DFT results

MgZn₇Se₈ (F4̄3m, #216), C interstitial defect, ordered alloy by r2SCAN meta-GGA (remark: the spin is unsure; a lower state may be missing) => local moment on the C atom (charge -1, in its PAW sphere) 0.41 μB